Calculated properties

Formula & System & Functional & Remark & ΔE above the lowest-energy configuration found for the same film [meV per cation] \\
\hline
substrate-free ZrO$_{2}$ film 6 cation layers thick, cut parallel to the (110) plane of the tetragonal P42/nmc crystal & top and bottom surfaces each with 1 NH$_{3}$ added per 26 Å², Miller indices of the 3.6 × 3.6 × 5.2 Å cell & r2SCAN+rVV10 & not checked against measurements; it may have no barrier to the lower form; only metastable & 170 \\